reaction MoOCl4(g) + 2 H2(g) → Mo(s) + 1/2 O2(g) + 4 HCl(g) | CCSD(T) with measured sublimation enthalpies | reaction enthalpy at 298 K 1.65 eV
reaction Ru(acac)3(g) + 3/2 H2(g) → Ru(s) + 6 C2H4(g) + 3 CO2(g), acac: acetylacetonate | ωB97M-V with measured sublimation enthalpies (remark: this method missed its lab check) | reaction enthalpy at 298 K 2.09 eV
reaction Rh(hfac)(CO)2(g) + CH3CH(CH3)OH(g) → Rh(s) + 1/2 Hhfac(g) + CH3C(CH3)O(g) + CHF3(g) + 1/4 C2H4(g) + 3 CO(g), Hhfac: hexafluoroacetylacetone (enol), hfac: hexafluoroacetylacetonate | CCSD(T) with measured sublimation enthalpies | reaction enthalpy at 298 K 1.13 eV